Simulation summary

At the HSE06 level, C on O's site next to interstitial Cu in alpha-Al2O3 [R-3c] (charge 0, spin 1/2, about C1 symmetry, nucleus: O with 4 Al at 1.88 to 2.14 Å and 1 Cu at 2.10 Å, 2.1 Å from the atom with the most spin) shows a PAW-sphere p spin population of the atom of 0.024 electrons.

At the HSE06 level, Y at the Hf position next to Y at the Hf position in ferroelectric orthorhombic hafnium oxide (charge -1, spin 1/2, about C1 symmetry, nucleus: O with 2 Hf at 2.05 to 2.09 Å and 2 Y at 2.19 to 3.02 Å, 2.67 Å from the atom with the most spin) (remark: this charge is never the stable one; the electron may be partly the host's own) shows a PAW-sphere p spin population of the atom of 0.047 electrons.